DFT results

LAK on r²SCAN geometries run on melt-quenched amorphous InGaZnO₄ (quench rate 270 K/ps), In atom (bonded to 5 O at 2.06 to 2.27 Å), undefected host, quenched structure no. 5 (remark: such values missed their lab check, which had only other elements; a learned potential made the glass) finished: ¹¹⁵In NQCC (C_Q) = -102 MHz